HSE06 gives trigonal BiCaRbCl6 (No. 163) a computed E_g^dir of 5.33 eV, a computed band gap with SOC of 4.00 eV and a computed lowest direct energy gap with spin–orbit effects of 4.00 eV.
r2SCAN+rVV10 gives monoclinic ZrUS4 (No. 12) a magnetization of 0.15 T and a DOS spin polarization at E_F of 100 %.
r2SCAN predicts that K3CuGe4 (Pmmn) has a V_zz(Cu) of -8.12 ×10²¹ V/m², an asymmetry parameter η of the Cu EFG tensor of 0.15, an absolute value of eQV_zz/h at the copper nucleus of 43.2 MHz and a Cu NQR frequency ν_NQR (highest line) of 21.7 MHz.
r2SCAN+rVV10 shifted to the HSE06 gap gives monoclinic CrIn2GeSe6 (No. 15) a computed energy difference ΔE (absorption onset minus band gap) of 0.02 eV, a direct optical absorption onset E_onset at 10 μm⁻¹ of 1.29 eV, an optical absorption coefficient for vertical transitions at a wavelength of 589 nm of 22 per μm and an ideal PCE at 0.5 μm absorber thickness (direct transitions only) of 12.8 %.
r2SCAN gives monoclinic GaTl2F8 (No. 12) a resistivity–mean free path product along the worst axis of 109 ×10⁻¹⁶ Ω m².
r2SCAN+rVV10 gives tetragonal In4CsBr5 (No. 139) a V_zz(Cs) of 8.30 ×10²¹ V/m², an asymmetry parameter η of the Cs EFG tensor of 0.00, an absolute value of eQV_zz/h at the cesium nucleus of 0.688 MHz and a Cs NQR frequency ν_NQR (highest line) of 0.148 MHz.
r2SCAN predicts that orthorhombic In2Y3Ca (No. 51) has a n(Y 4d) per atom summed over filled states of 2.0, a normalized first moment of the occupied Y 4d projected density of states about E_F of -1.44 eV, a n(In 5s) per atom summed over filled states of 1.2, a normalized first moment of the occupied In 5s projected density of states about E_F of -5.64 eV, a n(In 5p) per atom summed over filled states of 2.8 and a normalized first moment of the occupied In 5p projected density of states about E_F of -1.58 eV.
r2SCAN + spin-orbit coupling predicts that cubic antiperovskite Ca3PN has a split-off energy Δ_so of 0.031 eV, a valence-band spin-splitting energy of 0.00 meV, a valence-band spin-splitting constant of 0.00 eV Å, a conduction-band spin splitting Δ_c of 0.00 meV and a k-linear conduction-band spin-splitting coefficient of 0.00 eV Å.